PBEsol predicts that VSe in P63/mmc (remark: not the ground state) has a net magnetization of 1.0 Bohr magnetons per atom.

optB86b-vdW gives VSn2S4Se2 in P3m1 a net magnetization of 0.1 Bohr magnetons per atom.